[r²SCAN+rVV10] a-GeSe2, one Ne atom, solute at rest in its lowest-energy site in one amorphous cell, centred 3.45 Å from the nearest atom of the solute-free host, minimum solute–host separation r(Ne–Se) = 3.50 Å (remark: a learned potential made the glass): net Bader charge of the neon atom = -0.03 e, greatest distance moved by any atom of the glass = 0.06 angstrom, strain energy of the glass network = 0.00 eV